When the reaction SiBr* + H* → HBr* + Si* on Si-terminated TiSi(210) (axes b < c < a) is calculated with optB88-vdW//rev-vdW-DF2 (remark: the same calculation in rev-vdW-DF2 missed its lab check; only an estimate, as no saddle converged), the E_act vs. separately adsorbed reactants is 1.24 eV.

When the reaction H* + H* → H2(g) (recombinative desorption) at two bonded surface atoms (Al-H and N-H) on AlN (101̄0) surface, otherwise clean (1.23 nm² supercell) is calculated with transition-state theory on HSE06-D3(BJ)//r2SCAN+rVV10 (remark: r2SCAN+rVV10 missed its lab check on barriers), the common logarithm of the reaction rate constant over the barrier (s⁻¹) at T = 1100 °C is 6.5, the common logarithm of the reaction rate constant over the barrier (s⁻¹) at T = 1350 °C is 7.5 and the common logarithm of the reaction rate constant over the barrier (s⁻¹) at T = 1600 °C is 8.3.

When a Sb-on-Ga substitution (Sb_Ga) in alpha-GaN (defects of charge +2 at 1×10²⁰ cm⁻³, no scattering by free electrons or holes, mean over crystal directions) is calculated with HSE06 (partly with r2SCAN force constants) + T-matrix and Boltzmann transport (remark: the same calculation in r2SCAN missed its lab check on dopants that give free carriers; the defect's scattering is probably a little low), the lattice thermal conductivity (LTC) at T = 200 K is 236 W/mK, the lattice thermal conductivity (LTC) at T = 400 K is 116 W/mK and the lattice thermal conductivity (LTC) at T = 600 K is 79.0 W/mK.

We ran rev-vdW-DF2 on GeF₄ in the solid state (crystal of discrete molecules packed in I4̄3m, 1 f.u. in the primitive cell) and found that its dens. is 2.993 g/cm^3, its lattice constant is 5.484 Å and its lowest optic mode frequency at the Brillouin-zone centre is 113 cm^-1.

We ran HSE06-D3(BJ)//r2SCAN+rVV10 on the reaction Hf-N-H* + Si2Cl6 → Hf-N-Si(SiCl3)Cl2* + HCl (next cycle's ligand exchange; following N-H* + HfCl4 → N-HfCl3* + HCl and then N-HfCl3* + NH3 → N-HfCl2(NH2)* + HCl and then N-HfCl2(NH2)* + NH3 → N-HfCl(NH2)2* + HCl and then N-HfCl(NH2)2* + NH3 → N-Hf(NH2)3* + HCl; the grafted Hf is bonded to one N and two NH2 of the surface; SiCl3 = trichlorosilyl) on β-Si₃N₄(0001) surface with 6.0 NH₂/nm² and 6.0 NH/nm² (1.50 nm² supercell) (remark: not checked against measurements) and found that its adsorption energy of the reactant before it reacts (negative values mean binding) is -1.98 eV, its energy of the separated products relative to the separated reactants is -0.74 eV and its energy of the separated products relative to the separated reactants, at the best site found is -1.44 eV.

When an O atom (bonded to 4 Hf at 2.19 to 2.32 Å; 3.4 Å from the defect's centre; 4.9 Å into the amorphous HfO2 from the electrode's outer plane) at N on O's site (2.1 Å into the amorphous HfO2 from the electrode's outer plane) in a stack of TiN(001)/a-HfO₂/TiN(001) MIM structure with 5.2 added oxygen atoms per nm² is calculated with r2SCAN ΔSCF (remark: atoms' shifts narrowly missed their lab check; one small model of the interface; the stack has a lower, rebuilt form; the shift's zero is unsure by a few tenths of an eV), the O 1s binding energy minus its average over sites 3 to 5.5 Å from the metal in amorphous HfO₂ without the defect is 0.04 eV.

When the gas-phase dissociative ionization e⁻ + Rh(Me-amd)(CO) → Rh(CO) + Me-amd⁺ (rearranged) + 2 e⁻ (Me-amd: N,N'-dimethylacetamidinato) is calculated with PBE0-D3(BJ)//ωB97X-D3(BJ) (remark: not checked against measurements), the thermodynamic threshold (T = 0 K) is 11.30 eV.

We ran rev-vdW-DF2//r2SCAN+rVV10 on the reaction O(surface) + H2S(g) → S(surface) + H2O(g) on initially bare wurtzite ZnO(101̄0) after substitution of 1.5 O/nm² by S (1.34 nm² supercell) (remark: not checked against measurements) and found that its coverage-averaged reaction energy, 0 → this coverage is -1.15 eV and its mean ΔE_rxn from 0.7 nm⁻² up to this coverage is -1.15 eV.

We ran r2SCAN+rVV10 on a free-standing (001) film of 4 cation layers cut from polar orthorhombic (Pca21) Hf0.5Zr0.5O2 (polar axis c, Hf and Zr in alternate planes, in-plane lattice relaxed, with areas as cut, bare, faces named by its polarization as cut) (remark: not checked against measurements; the film left that phase as it relaxed, and what it became depends on the search; rough) and found that its triplet–singlet energy difference (positive when the singlet is lower) is 5.3 eV.

When the reaction SiO* → O* + Si* on Si-terminated tetragonal WSi2(112) is calculated with rev-vdW-DF2 (remark: not checked against measurements; the surface itself rearranges), the ΔE_rxn (species adsorbed separately) is 0.03 eV.

We ran HSE06 on r2SCAN geometries (VASP) on Ge on As's site at the coherent twin boundary on (111) in GaAs (F-43m) (a rotation twin, charge -1, relative to its site in the bulk on the polar fault's lower-energy side) (remark: not checked against measurements; uncertain by about 0.005 eV from the potential step across the fault) and found that its relative energy of the site with local hexagonal stacking 1.2 Å from the fault midplane on the cation-face side is 0.012 eV, its relative energy of the site in a cubic-stacked layer 2.1 Å from the fault centre towards the anion-terminated face is 0.006 eV and its site energy at 4.5 Å from the fault center toward the cation face (cubic stacking) is 0.001 eV.

We ran ωB97M-V/C-PCM//B3LYP-D4 on the aqueous cleavage of the Si-O bond of Si(OSiH3)3-OH (a cluster model of SiO2) by HF with HCl (3 further explicit waters, etchant at 1 mol/L, its parts already together, associative path) (remark: this method missed its lab check) and found that its overall free-energy barrier ΔG‡ (25 °C, largest climb from the reactants or any earlier minimum) is 71.2 kJ/mol and its log10 of the per-bond transition state theory rate in s⁻¹ at 25 °C with 1 M preformed etchant complex is 0.3.

We ran HISS on N-doped amorphous Ga-Zn-O (one N_O, Ga:Zn = 2:1) (O site originally coordinated by two Ga (1.85, 1.92 Å) and two Zn (2.20, 2.24 Å), Fermi level at the CBM, relative to ½N₂ and ½O₂) (remark: a learned potential made the glass; not checked against measurements, and a related check on crystals missed; one site in one model; may include the glass's own relaxation) and found that its formation energy in charge state +1 is 7.04 eV and its formation energy in charge state -1 is 3.27 eV.

When gaseous Fe(C8H7F3NOS)2(OtBu) (C8H7F3NOS has SMILES Cc1nc(C=C([O-])C(F)(F)F)sc1C) (from the crystal with space group P-1, 2 formula units per primitive cell) is calculated with r2SCAN on an unrelaxed geometry taken from a crystal, the energy of the S = 3/2 state relative to the S = 5/2 state is 99 kJ/mol and the energy of the S = 1/2 state relative to the S = 5/2 state is 139 kJ/mol.

We ran DFT (r2SCAN) on an O atom (bonded to 4 In; 3.28 Å from the defect) at an O vacancy holding one H (charge -1; as H on metal; the missing O was bonded to 3 In; nearest metals In at 1.8 Å, In at 2.0 Å, In at 2.5 Å, Zn at 2.6 Å and In at 3.6 Å) in a-InGaZnO (In:Ga:Zn = 3:1:1) (remark: such values missed their lab check; a learned potential made the glass; metals trap two of the electrons, and in HSE06 such forms are almost never as stable as charge +1) and found that its nuclear quadrupole coupling constant C_Q of ¹⁷O is -2.00 MHz and its ηQ is 0.56.

When H_i in a-Ga-Zn-O (Ga:Zn = 1:2) (structure 5, 156 atoms per cell) is calculated with r2SCAN + transition-state theory (remark: a learned potential made the glass; the activation energy is too high, to judge by measurements), the base-10 logarithm of the defect diffusivity in cm²/s at 100 °C in the +1 charge state is -19.5, the base-10 logarithm of the defect diffusivity in cm²/s at 200 °C in the +1 charge state is -15.9, the base-10 logarithm of the defect diffusivity in cm²/s at 300 °C in the +1 charge state is -13.5 and the base-10 logarithm of the defect diffusivity in cm²/s at 400 °C in the +1 charge state is -11.7.